First-principles data

At the r2SCAN meta-GGA level, an In atom (neighbours O at 2.08, 2.22, 2.23 and 2.36 Å; H at 1.72 Å; nearest metal Zn at 2.93 Å; 1.72 Å from the defect) at an O vacancy holding two H (charge 0; as two H on metals; the missing O was bonded to 1 In and 2 Ga; nearest metals Ga at 2.0 Å, Ga at 2.0 Å, In at 2.4 Å, Zn at 2.9 Å and Zn at 3.0 Å) in amorphous InGaZnO4 (a-InGaZnO4) (remark: not checked against measurements; a learned potential made the glass; with the core hole its sign may differ) shows an initial-state indium 1s core-electron binding energy minus its mean value in the film without defects of 0.27 eV and an initial-state chemical shift of the In 1s XPS binding energy from the same atom's defect-free value of 0.24 eV.
According to r2SCAN meta-GGA, an In atom (bonded to 5 O; 3.45 Å from the defect) at interstitial H (charge -1; as H on metal; nearest metals In at 1.8 Å, In at 1.9 Å, In at 2.8 Å, In at 2.9 Å and In at 3.5 Å) in amorphous In2O3 (a-In2O3) (remark: not checked against measurements; a learned potential made the glass; usually not the lowest form at this charge; without the cell's charged background, about 0.2 eV higher per unit of positive charge; with the core hole its sign may differ) has an initial-state indium 1s core-electron binding energy minus its mean value in the film without defects of 0.22 eV and an initial-state chemical shift of the In 1s XPS binding energy from the same atom's defect-free value of 0.04 eV.